formula  case  method  remark  Hf 4f BE shift vs. the mean BE inside defect-free m-HfO2 [eV]
monoclinic HfO2(001) on amorphous SiO2  Hf atom (bonded to 5 O at 1.92 to 2.18 Å; 2.2 Å from the defect's centre; 1.2 Å into the monoclinic HfO2 from the interface) at an O vacancy (charge +2; 0.7 Å into the monoclinic HfO2 from the interface) in a stack  HSE06 ΔSCF  atoms' shifts narrowly missed their lab check; one small model of the interface; the frozen core made Hf's shifts 21% too large in test molecules  1.25